Simulation summary

r²SCAN+rVV10 gives AgCdGaTe3 in Cm a density of 5.87 g/cm³, an energy above competing phases of 21 meV/atom and a cohesive energy of 2.84 eV/atom. Experimentally, Cu2MgSiS4 (Pmn21) has a density of 3.392 g/cm³ (orthorhombic, from X-ray cell). r²SCAN+rVV10 predicts that wurtzite-stannite Cu2MgSiS4 has a density of 3.47 g/cm³ and a cohesive energy of 4.24 eV/atom.